At the LDA level, Mo1 N1 Si1 Zr1 (R3m) (on the lattice of ZrNbSiN) shows a calculated band gap of 0.0 eV.

According to r2SCAN, Al2 As3 Ga1 (P3m1) (-2.4% biaxial strain in the (0001) plane) has a volume of 22 Å³/atom.

At the rev-vdW-DF2 level, C1 Si1 Sn1 V1 (P3m1) shows a density of 5.431 g/cm³, a mean distance to the nearest neighbour of 2.224 Å, a lattice constant a of 3.163 Å, a lattice constant c of 22.20 Å and a mean distance from the V site to its first shell of neighbours of 2.550 Å.

According to PBE, Pt1 Si3 Sm1 (I4mm) (-0.5% biaxial strain in the (001) plane) has a volume of 18 Å³/atom.